Calculations on the PtSTe/InSe vdW heterojunction with HSE06 with r²SCAN's spin-orbit shift yield a calculated bandgap of InSe of 2.388 eV and a calculated bandgap of PtSTe of 1.230 eV. Calculations on the GeS/MoS2 vdW heterojunction with HSE06 with r²SCAN's spin-orbit shift yield a calculated bandgap of MoS2 of 2.074 eV and a calculated bandgap of GeS of 2.380 eV.